{"formula": "amorphous InGaZnO4", "case": "In atom (bonded to 5 O; 3.58 Å from the defect) at interstitial H (charge +1; as a hydroxyl; nearest metals Ga at 2.4 Å, Ga at 2.7 Å, Zn at 2.7 Å, Ga at 2.8 Å and Ga at 3.2 Å)", "xc": "HSE06 on r2SCAN geometries", "remark": "such values missed their lab check, which had only other elements; a learned potential made the glass; includes a lasting rearrangement of the glass", "quadrupole coupling constant C_Q of ¹¹⁵In [MHz]": -224}
{"formula": "amorphous-phase In2O3", "case": "In atom (bonded to 5 O at 2.04 to 2.21 Å), defect-free, melt-quenched sample 2", "xc": "r2SCAN with semicore states", "remark": "such values missed their lab check, which had only other elements; a learned potential made the glass", "quadrupole coupling constant C_Q of ¹¹⁵In [MHz]": -92}
{"formula": "amorphous In-Ga-Zn-O (In:Ga:Zn = 3:1:2)", "case": "In atom (bonded to 5 O at 2.01 to 2.22 Å), defect-free, melt-quenched sample 2", "xc": "HSE06 on r2SCAN geometries", "remark": "such values missed their lab check, which had only other elements; a learned potential made the glass", "quadrupole coupling constant C_Q of ¹¹⁵In [MHz]": -276}